Within GGA-PBEsol, Ag2Ni3Sn2 (C2/m) is found to have a theoretical band gap of 0.0 eV.
Within GGA-PBEsol, In(Pb) in PbHfBa2O6 (P4/mmm) (substituted fraction x = 1/4) is found to have a substitution energy of -0.4 eV.
Within GGA-PBEsol, the (110) surface of NiPt2Fe (Pmmm) (6.5 Å thick layer) is found to have a mean distance to the nearest neighbour of 2.578 Å, a distance between the film's outermost nuclei of 4.257 Å and a shortest distance between two atoms of 2.561 Å.
Within PBE+D3(BJ), Pt2SSe2Te (Pm) is found to have a density of states within about 0.4 eV of the Fermi level of 0.285 states/eV per atom.